With r2SCAN+rVV10, we obtain for a free-standing (-111) film of 5 cation layers cut from monoclinic (P21/c) ZrO2 (with 4 × (O replaced by NH) on each face per 44 Å² cell) (remark: not checked against measurements) a diagonal component of the surface stress tensor along the 6.76 Å cell edge (tension positive) of 1.91 N/m, a diagonal component of the surface stress tensor perpendicular to the 6.76 Å lattice vector (tension taken as positive) of 2.17 N/m and a magnitude of the shear component of the surface stress along the 6.76 Å axis of 0.20 N/m.